| Crystal | Space group | Theory | Fermi-level density of states [per eV per atom] |
|---|---|---|---|
| orthorhombic intermetallic Ti5NbAl6 | Immm | DFT-r2SCAN | 0.57 |
| La3GeC | Pmc21 | DFT-r2SCAN | 0.68 |
| YMg3Zn | P21/m | DFT-r2SCAN | 0.55 |
| tetragonal yttrium cobalt antimonide YCo4Sb2 | P42/mnm | DFT-r2SCAN | 0.46 |
| triclinic ytterbium sulfide YbS2 | P-1 | DFT-r2SCAN | 1.29 |
| Ag14ZnAl | Amm2 | DFT-r2SCAN | 0.32 |
| tetragonal calcium magnesium ruthenium germanide CaMgRu2Ge2 | P4mm | DFT-r2SCAN | 0.40 |
| hexagonal intermetallic NbNiAu | P-6m2 | DFT-r2SCAN | 0.74 |
| monoclinic Y6BiP2S3 | C2/m | DFT-r2SCAN | 0.33 |
| hexagonal titanium copper gallium carbide Ti4CuGaC2 | P-6m2 | DFT-r2SCAN | 0.52 |
| orthorhombic titanium gallium phosphide Ti5Ga2P2 | Cmce | DFT-r2SCAN | 0.81 |
| cubic strontium manganese iron oxide Sr2MnFeO6 | Fm-3m | r2SCAN+U | 0.31 |
| Cr3RhIr4 | I4/mmm | DFT-r2SCAN | 0.73 |
| tetragonal intermetallic MgZrIn2 | I4/mmm | DFT-r2SCAN | 0.49 |
| Hf6Pt7Al16 | Fm-3m | DFT-r2SCAN | 0.28 |
| orthorhombic intermetallic Y6Rh2Au | Immm | DFT-r2SCAN | 0.94 |
| Ba3RhPd | P21/m | DFT-r2SCAN | 0.58 |
| orthorhombic intermetallic TaNbMo14 | Cmmm | DFT-r2SCAN | 0.48 |
| tetragonal intermetallic MgRuSn | P4/nmm | DFT-r2SCAN | 0.41 |
| tetragonal intermetallic Ni2RhPt | I-4m2 | DFT-r2SCAN | 0.89 |
| hexagonal thallium molybdenum selenide TlMo3Se3 | P63/m | r2SCAN+rVV10 | 0.016 |
| cubic intermetallic TiPdPtZn | F-43m | DFT-r2SCAN | 0.67 |
| MgAu2Al2 | Pmmn | DFT-r2SCAN | 0.27 |
| rhombohedral Zr5C4N | R-3m | DFT-r2SCAN | 0.16 |